Formula; Space group; System; Method; Work function [eV]
HfRuPdGa; I-4m2, #119; (100) face, slab thickness = 10.5 Å; HSEsol; 4.22
Ru2PtAl3; -; (101)-cut slab, slab thickness ca. 11 Å, Miller indices {310} in the underlying cubic lattice, Ge substitution at the outermost Al positions; r²SCAN; 4.37
Ba2SrZn2Ga2; R-3m, #166; (11-20) face, slab thickness = 11.2 Å; HSE06; 2.71
TiHfCN; P4/mmm, #123; (110) face, slab thickness = 8.8 Å; PBEsol; 3.18